AlN(10-10) slab with 1.1 HF per nm² adsorbed on its originally bare surface, reaction HF(g) → HF(surface, split or whole), 0.93 nm² slab cell by RPBE//r2SCAN+rVV10 (remark: not checked against measurements) -> coverage-averaged reaction energy, 0 → this coverage -3.13 eV
Ni at the Σ11 (113)[1-10] symmetric tilt grain boundary in fcc Rh, sitting substitutionally on Rh positions, solute excess counted as 8.35 solute atoms per nm² by PBEsol + Landauer transport (remark: the same calculation in r2SCAN missed its lab check on pure metals' clean boundaries; what a magnetic solute adds depends strongly on the functional; the functionals differ on the solute's moment; may not be converged; its magnetic state is unsure) -> RA of the spin-up channel alone 0.558 fΩ m², RA_↓ 0.558 fΩ m²
amorphous GaZnO_x (Ga/Zn = 2/1), Ga atom (bonded to 4 O; 3.40 Å from the defect) (the lower in coupling of 2 such) at an O vacancy holding two H (charge 0; as two H on metals; the missing O was bonded to 3 Ga; nearest metals Ga at 1.9 Å, Ga at 2.0 Å, Ga at 2.4 Å, Ga at 3.3 Å and Ga at 3.4 Å) by LAK on r2SCAN geometries (remark: such values missed their lab check; a learned potential made the glass; the sign means little, as η is near 1) -> quadrupole interaction constant C_Q of the ⁷¹Ga nucleus 8.4 MHz
Ruddlesden-Popper Sr2TiO4 with Ti-site Sn substitution (x = 2/4 per formula unit), energetically most favorable arrangement found, stress-free cell (P21/c) by PBEsol (remark: not checked against measurements) -> theoretical band-gap energy 3.30 eV
Si0.5Ge0.5(100)-(2×1), with one H on each dimer atom, then modified (added HF: 3.3 per nm²), recoil ejection of GeH2 from the surface, kick along the outward normal to the group GeH2 as a whole, which has 2 Ge-Si bonds to the surface and whose Ge lies 3.16 Å below the highest atom, 1.22 nm² cell at 0 K by r2SCAN+rVV10 on r2SCAN geometries (remark: not checked against measurements) -> single-point removal energy of neutral GeH2 with no geometry optimization 4.79 eV
free-standing (011) slab of polar orthorhombic (Pca21) Hf0.5Zr0.5O2 with 8 cation layers, P ∥ c, alternating Hf/Zr planes, 2 H2O(ads)/37 Å² on each face by r2SCAN+rVV10 (remark: not checked against measurements; it may have no barrier to the lower form; only metastable) -> bulk-referenced out-of-plane strain between cation planes 1 and 2 (labeled from the face with positive bound polarization charge) -15.9 %, bulk-referenced out-of-plane strain between cation planes 2 and 3 (labeled from the face with positive bound polarization charge) 9.1 %, bulk-referenced out-of-plane strain between cation planes 3 and 4 (labeled from the face with positive bound polarization charge) -2.6 %, bulk-referenced out-of-plane strain between cation planes 4 and 5 (labeled from the face with positive bound polarization charge) 4.4 %, bulk-referenced out-of-plane strain between cation planes 5 and 6 (labeled from the face with positive bound polarization charge) -4.0 %, bulk-referenced out-of-plane strain between cation planes 6 and 7 (labeled from the face with positive bound polarization charge) 5.6 %
amorphous Al2O3 with 7.2 OH/nm², full inhibitor layer of butylphosphonic acid (bound by BuPO3H2 + OH* → PC4H10O3* + H2O), in-plane cell area 1.11 nm², areal density of 5.4 molecules/nm² by r2SCAN+rVV10 (remark: one patch of a glass that a learned potential made; some protons have moved; the slab has a lower form) -> mean O–Al bond distance between adsorbate and surface 1.82 Å, average Bader partial charge of the largest surface-bound fragment of a molecule -1.15 e, Δμz of the cell relative to the uninhibited surface, with z along the outward normal and positive meaning positive end outward 0.27 e Å
cubic carbon (Fd-3m), substitutional indium impurity, N_defect = 1e20 cm^-3, charge state -1, free-carrier scattering omitted by r2SCAN + T-matrix and Boltzmann transport (remark: this method missed its lab check on dopants that give free carriers) -> mean inverse phonon lifetime at 4 THz from defect-induced force-constant changes alone 0.26 ns⁻¹, mean inverse phonon lifetime at 6 THz from defect-induced force-constant changes alone 1.4 ns⁻¹, mean inverse phonon lifetime at 8 THz from defect-induced force-constant changes alone 5.0 ns⁻¹, mean inverse phonon lifetime at 12 THz from defect-induced force-constant changes alone 53 ns⁻¹, mean inverse phonon lifetime at 16 THz from defect-induced force-constant changes alone 200 ns⁻¹, mean inverse phonon lifetime at 24 THz from defect-induced force-constant changes alone 110 ns⁻¹
Nb4AlC3 MAX phase, at the r2SCAN equilibrium geometry by HSE06 -> ρ₀λ product along a (constant mean free path approximation) 18.9 ×10⁻¹⁶ Ω m², ρ₀λ product along c (constant mean free path approximation) 40.6 ×10⁻¹⁶ Ω m², ρ·λ (constant-MFP model, with ρ taken as 3/Tr σ) 23.0 ×10⁻¹⁶ Ω m²
gaseous RhMe(CO)4, name: tetracarbonyl(methyl)rhodium by PBE0-D3(BJ)//ωB97X-D3(BJ) (remark: not checked against measurements; the ion is at best metastable) -> EA (adiabatic) 0.72 eV, vertical photodetachment energy of the anion 1.71 eV
SiHCH3 adsorbed on Si-terminated TaSi2(10-12) by RPBE//rev-vdW-DF2 (remark: the same calculation in rev-vdW-DF2 missed its lab check; the surface itself rearranges) -> ΔEf (vs. CH4(g), SiH4(g), H2(g)) -0.09 eV
α-cristobalite SiO2(101) with 4.9 single silanols per nm², etch step (*NH)(*O)2SiF + HF(g) + H2O(g) → (*NH)(*O)SiF2 + *OH + H2O(g) (HF breaking the Si-O back bond, with H2O as the proton's relay; NH in place of one of the site's O neighbours), 1.63 nm² cell by HSE06-D3(BJ)//r2SCAN+rVV10 (remark: r2SCAN+rVV10 missed its lab check on barriers; a better way to the gas may need less) -> overall energy barrier (largest increase from any state to a subsequent one, including desorption) 1.44 eV